We ran r²SCAN on vacant O site near the boundary between non-crystalline La2O3 and non-crystalline SiO2 (3.1 Å deep in the a-La2O3 layer measured from interface 1, bonded to 4 La) (remark: one site in one model; the glass itself may hold the carrier; a lower structure may be missing; the same calculation in HSE06 missed its lab check) and found that its transition level above valence band of amorphous La2O3 (+2/+1) is 3.06 eV.